Computed values

orthorhombic Cs2Se3(100) surface (Cmc21), 16.2-Å-thick slab by r2SCAN+rVV10 (remark: doubtful: it includes the strain energy of another functional's geometry) => surface energy 0.3 J/m²